First-principles data

Within rev-vdW-DF2, the band of the scissor of BH2 bonded to Si (one mode per cell) at the reacting site after the step BH3(g) → BH2* + H* (at an adatom and the nearest rest atom (bare Si and bare Si)) on clean Si(111)-2×2 with adatoms (1.5 nm² per periodic cell) (remark: not checked against measurements; the product may have lower forms) is found to have an infrared intensity (per cell, field normal to the surface) of 5.3 km/mol.